{"compound": "Mg interstitial in a-Ru70Ta30", "system": "relaxed from the largest voids, mean over sites", "method": "RPBE on r2SCAN geometries", "remark": "not checked against measurements; a learned potential made the glass; other atoms move most in some hops; some hops don't start from their lowest state", "E_sol(TS) of the lowest-barrier hop, ref. bulk Mg [eV]": 2.32}
{"compound": "P interstitial in a-Ru80P20", "system": "relaxed from the largest voids, mean over sites", "method": "PBEsol on r2SCAN geometries", "remark": "not checked against measurements; a learned potential made the glass; some hops don't start from their lowest state; other atoms move most in some hops", "E_sol(TS) of the lowest-barrier hop, ref. bulk P [eV]": -0.13}
{"compound": "Ga interstitial in a-TiN", "system": "relaxed from the largest voids, mean over sites", "method": "r2SCAN", "remark": "this method missed its lab check; a learned potential made the glass; a lower path may be missing; other atoms move most in some hops; an estimate, as the glass settled further at some sites; the glass settled further at some sites; single hops understate the barrier to diffusion", "E_sol(TS) of the lowest-barrier hop, ref. bulk Ga [eV]": 3.14}
{"compound": "Re interstitial in a-Ni50Zr50", "system": "relaxed from the largest voids, mean over sites", "method": "r2SCAN", "remark": "not checked against measurements; a learned potential made the glass; some hops end in hardly any well; other atoms move most in some hops", "E_sol(TS) of the lowest-barrier hop, ref. bulk Re [eV]": 1.48}
{"compound": "Mo interstitial in a-TaC", "system": "relaxed from the largest voids, mean over sites", "method": "PBEsol on r2SCAN geometries", "remark": "the same calculation in r2SCAN missed its lab check; a learned potential made the glass; a lower path may be missing; an estimate, as the glass settled further at some sites; the glass settled further at some sites; single hops understate the barrier to diffusion", "E_sol(TS) of the lowest-barrier hop, ref. bulk Mo [eV]": 1.21}